At the r²SCAN with semicore states level, an In atom (bonded to 6 O at 2.08 to 2.33 Å) in amorphous In-Ga-Zn oxide (In:Ga:Zn = 2:1:3) (defect-free, quenched sample 5) (remark: such values missed their lab check, which had only other elements; a learned potential made the glass) shows a quadrupole coupling C_Q of ¹¹⁵In of 129 MHz. At the r²SCAN level, an In atom (bonded to 6 O; to 5 O without the defect; 2.53 Å from the defect) at interstitial H (charge -1; as a hydroxyl; nearest metals In at 2.5 Å, In at 2.5 Å, In at 2.6 Å, In at 2.8 Å and Ga at 3.0 Å) in amorphous In-Ga mixed oxide with a molar In-to-Ga ratio of 1:1 (remark: such values missed their lab check, which had only other elements; a learned potential made the glass; metals trap two of the electrons, and in HSE06 such forms are almost never as stable as charge +1; includes a lasting rearrangement of the glass) shows a quadrupole coupling C_Q of ¹¹⁵In of 237 MHz and a field-gradient asymmetry η of 0.72. According to r²SCAN, an In atom (neighbours O at 2.07, 2.07, 2.11, 2.19 and 2.22 Å; nearest metal Zn at 3.06 Å; 2.64 Å from the defect) at interstitial H (charge +1; as a hydroxyl; nearest metals In at 2.6 Å, Ga at 2.7 Å, In at 2.7 Å, In at 2.8 Å and In at 2.8 Å) in a-In–Ga–Zn–O with cation ratio In:Ga:Zn = 3:1:1 (remark: such values missed their lab check, which had only other elements; a learned potential made the glass) has a quadrupole coupling C_Q of ¹¹⁵In of -179 MHz and a field-gradient asymmetry η of 0.22. At the HSE06 on r²SCAN geometries level, an In atom (bonded to 6 O; 3.66 Å from the defect) at an O vacancy (charge +2; the missing O was bonded to 1 In, 2 Ga and 1 Zn; nearest metals In at 2.4 Å, Ga at 2.5 Å, Zn at 2.7 Å, Ga at 2.8 Å and Zn at 3.2 Å) in a-In–Ga–Zn–O with cation ratio In:Ga:Zn = 1:4:1 (remark: such values missed their lab check, which had only other elements; a learned potential made the glass; includes a lasting rearrangement of the glass) shows a quadrupole coupling C_Q of ¹¹⁵In of -82 MHz.